DFT results

ordered In0.5Ga0.25Al0.25Sb0.75As0.25 (P1, triclinic), (001)-plane biaxial strain: -2% | PBEsol | lowest q = 0 optical phonon frequency ν_opt (minus sign if imaginary) 43.04 1/cm
Sc-Hf-Li compound Sc2HfLi (P4/mmm, tetragonal) | MACE-MPA-0 (machine-learned potential) | lowest q = 0 optical phonon frequency ν_opt (minus sign if imaginary) 120.9 1/cm